Calculated properties

Crystal & Symmetry & System & Functional & Remark & Result \\
\hline
ZrVI6 & P-31m & neutral I vacancy, 24-atom cell, from the pure elements & HSE06+D3(BJ) & not the ground state; doubtful: it includes the strain energy of another functional's geometry & formation energy 3.05 eV \\
Ca$_{4}$Ag$_{3}$Bi & R-3m & neutral missing Ca atom (v$_{\mathrm{Ca}}$) (next to 7 Ag, 1 Bi and 6 Ca), 32-atom cell, from the pure elements & DFT-PBEsol & - & formation energy 1.82 eV \\
Hf$_{2}$Mn$_{3}$Ga & P6$_{3}$/mmc & Al at the Ga position (Al$_{\mathrm{Ga}}$), 1 in 6 & DFT-PBEsol & - & ΔE$_{sub}$ 0.11 eV \\
BaAuNiSn$_{2}$ & P4/nmm & (100) face, 7.0 Å film & SCAN+rVV10 & - & electron work function 3.56 eV \\
Ti2FeCoSb2 & I-42d & (110) surface, 6.2 Å film & WC & - & electron work function 3.98 eV \\
La2Pd2PAsO2 & P4mm & neutral La vacancy (site 1 of 2), 32-atom cell & r2SCAN+D3(BJ)+SOC & - & DOS near E$_{F}$ (about ±0.4 eV) 0.320 states/eV per atom \\
Ag$_{2}$TcI$_{6}$ & R-3 & Sb at the Tc position (Sb$_{\mathrm{Tc}}$), 1 in 4 & rVV10 & - & DOS near E$_{F}$ (about ±0.4 eV) 0.839 states/eV per atom \\
Y3As2Bi & P-3m1 & (10-10) surface, 14.3 Å film & r2SCAN+SOC & doubtful: it includes the strain energy of another functional's geometry & surface energy per unit area 1.61 J m⁻² \\
MgSO$_{4}$ & I4$_{1}$/amd & (110) face, 11.6 Å film & DFT-HSE06 & - & surface energy per unit area 0.38 J m⁻² \\
ZnS & P3m1 & vanadium at the Zn position (site 3 of 8), 1 in 24 & vdW-DF2 & - & calculated energy of the lowest unoccupied state relative to the highest occupied state 0.000 eV \\
SnGe8Si3 & Pm & neutral Si-on-Ge antisite (site 8 of 8), 24-atom cell, from the pure elements & DFT-r2SCAN & - & formation energy 0.03 eV \\
CdZn$_{4}$Se$_{4}$Te & R3m & (11-20) face, 6.1 Å film & DFT-r2SCAN & - & calculated E$_{g}$ (direct) 2.214 eV \\
La3Y2ScTe6 & C2/m & neutral Sc-on-Y antisite, 36-atom cell & DFT-r2SCAN & - & average outward displacement of the defect's nearest neighbors -0.080 angstrom; max. displacement of host atoms 0.091 angstrom \\
NiCu & R-3m & (10-11) face, 8.5 Å film & DFT-PBEsol & - & electron work function 4.92 eV \\
CaPdP & Amm2 & - & DFT-r2SCAN & - & DOS near E$_{F}$ (about ±0.4 eV) 0.414 states/eV per atom \\
V$_{8}$Au & I4/mmm & - & MS0 & - & DOS near E$_{F}$ (about ±0.2 eV) 0.975 states/eV per atom \\
CdZn7S6Se2 & P3m1 & - & optB86b-vdW+U & - & calculated largest E$_{g}$ near the Fermi energy 1.649 eV; calculated energy of the lowest unoccupied state relative to the highest occupied state 1.649 eV \\
VMoNi$_{14}$ & Imm2 & - & DFT-r2SCAN & - & DOS near E$_{F}$ (about ±0.4 eV) 1.449 states/eV per atom; E$_{mix}$ (ref. VNi$_{7}$ and MoNi$_{7}$, both P-6m2) -1.665 meV atom⁻¹ \\
K2TaNbO6 & Fm-3m & - & DFT-HSE06 & - & ΔE$_{f}$ -2.70 eV atom⁻¹ \\
Mg$_{6}$SSe$_{5}$ & C2/m & (010) face, 17.2 Å film & DFT-PBEsol & - & CBM depth below vacuum 3.80 eV \\
Sc$_{8}$As$_{3}$Se$_{4}$ & C2/m & - & DFT (LDA) & doubtful: it includes the strain energy of another functional's geometry & ΔE$_{f}$ -1.54 eV atom⁻¹ \\
Hf5Si3 & P63/mcm & Au substituting for Hf (8-fold site), 1 in 20 & DFT-PBEsol & - & DOS near E$_{F}$ (about ±0.4 eV) 0.527 states/eV per atom \\
Pd$_{6}$AgSb & P4/mmm & Cd at the Ag position (Cd$_{\mathrm{Ag}}$), 1 in 4 & DFT-r2SCAN & - & ΔE$_{sub}$ -0.97 eV \\
Rb$_{2}$CoNi$_{2}$S$_{4}$ & Fmmm & neutral native S interstitial (S$_{\mathrm{i}}$), 36-atom cell & HISS & - & calculated largest E$_{g}$ near the Fermi energy 2.856 eV; calculated energy of the lowest unoccupied state relative to the highest occupied state 2.856 eV; total magnetization of the cell 4 Bohr magnetons; largest atomic spin magnetic moment 1.064 Bohr magnetons \\
FePd2O6 & - & neutral Pd-on-Fe antisite in a sheet, 36-atom cell & DFT-r2SCAN & doubtful: the cells may differ in a second way, such as a distortion that only some of them made, so their differences needn't come from the stated change & max. displacement of host atoms 0.084 angstrom \\
vacancy-ordered double perovskite Rb$_{2}$TiBr$_{6}$ & - & neutral missing Rb atom (v$_{\mathrm{Rb}}$), 36-atom cell & DD-RSH-CAM & doubtful & total magnetization of the cell 1 Bohr magnetons \\
CuSe & Cmcm & P substituting for Se (4-fold site), 1 in 18 & MS-PBEl & doubtful: it includes the strain energy of another functional's geometry & ΔE$_{sub}$ 0.54 eV \\
LaO$_{2}$ & Amm2 & (010) face, 7.4 Å film & DFT (LDA) & - & IP 4.15 eV \\
Sc5PSe4 & I4/m & - & DFT (LDA) & - & DOS near E$_{F}$ (about ±0.2 eV) 0.510 states/eV per atom \\
SnMoSe4 & - & Te substituting for Se (next to 2 Mo and 1 Sn) in a sheet, 1 in 24 & DFT-HSE06 & doubtful & electron work function 5.52 eV \\
BeCdSe2 & Pna21 & (100) surface, 16.8 Å film & DFT-HSE06 & - & surface energy per unit area 0.34 J m⁻² \\
Sc$_{2}$BiS & R-3m & (11-20) face, 3.8 Å film & rev-vdW-DF2 & - & calculated band gap 0.00 eV \\